Computed values

According to DFT-PBEsol, Ti substituting for Si at the asymmetric 82° grain boundary (-1 3 -2)/(-1 0 1) in C54 TiSi2 (lowest arrangement found, 9.93 antisite atoms per nm², with a the shortest axis and c the longest) (remark: not checked against measurements; a lower structure may exist; may depend on the cell's size) has an average segregation energy per antisite atom relative to a substitutional site in bulk TiSi2 (negative if bound) of -1.26 eV.